Simulation summary

wurtzite GaN [P6_3mc, hexagonal], Mn_Ga–V_N pair, charge +1, spin 2, about Cs symmetry, nucleus: Ga with 4 N at 1.93 to 1.95 Å, 3.23 Å from the atom with the most spin, mean of 2 alike by DD-PBE0 on HSE06 geometries → quadrupole coupling eQVzz/h of ⁶⁹Ga -4.07 MHz, net spin on the atom (in its Voronoi cell) 0.014 electrons